Computed values

formula; space group; system; method; remark; highest phonon wavenumber at q = 0 (without LO–TO splitting) [cm⁻¹]
TiPtPd2; Cmcm; -; DFT-PBEsol; without LO-TO splitting; 233
SrAg2S2; I41/amd; +2% uniaxial strain along [110]; DFT-HSE06; without LO-TO splitting; 340
Pt₂TaAg; Pmm2; -; PET-OMAD-S (machine-learned potential); without LO-TO splitting; 189
Sn₂PbMgTe₄; P2/m; -; DFT-r2SCAN; without LO-TO splitting; 162
ScHf₃P₄; P3m1; -; DFT-PBEsol; without LO-TO splitting; 380
LiSeSbS; Pm; -; DFT-PBEsol; without LO-TO splitting; 331
Cs₂Rb₂OBr₂; I4/mmm; -; BLYP+D3; without LO-TO splitting; 155
MoHf₂N₃; Immm; -; DFT-PBEsol; without LO-TO splitting; 548